First-principles data

[PBEsol] Ca8Pd [Fm-3m]: enthalpy of formation = -0.16 eV/atom
[r2SCAN+U] NiAu3O6 [R-3m]: shear modulus = 22 GPa, Young's modulus E = 58 GPa